- magnesium mercury zinc telluride (MgHgZn2Te4) (space group P3m1), (0001)-plane biaxial strain: -3%: PBE0 calculated smallest direct gap 1.919 eV, energy relative to the unstrained cell 15.45 meV/atom, mean in-plane stress, positive in tension -2.693 GPa
- magnesium lithium tin telluride (MgLi2SnTe4) (space group I-4), under an applied pressure of 2 GPa: HSE06 calculated smallest direct gap 2.259 eV
- KInS2 (space group R3m), on the lattice of TlInS2: HSE06 calculated smallest direct gap 2.979 eV
- LuInOSe2 (space group P4/nmm), on the lattice of LaInOSe2: r²SCAN calculated smallest direct gap 1.048 eV
- CuAgCdGeS2Te2 (space group C2): HISS calculated smallest direct gap 1.152 eV, hole mass (harmonic mean over directions) 0.467 m_e
- Al7P2As3Sb2 (space group R3m): HSE06 calculated smallest direct gap 1.278 eV, hole mass (harmonic mean over directions) 0.307 m_e
- Ga2AlInAs3Sb (space group Cm), -1% biaxial strain in the (100) plane: GW (G0W0 from HSE06) calculated smallest direct gap 1.289 eV
- lanthanum calcium titanium oxide (La2CaTiO6) (space group R-3): HSE12s calculated smallest direct gap 5.423 eV